Simulation summary

Pd2Se3 (space group #63), atomically thin sheet, 3 ML; rVV10; cleaving energy: 0.44 J/m^2
H3CdSI3 (space group #1), atomically thin sheet, 4 ML; rVV10; cleaving energy: 0.25 J/m^2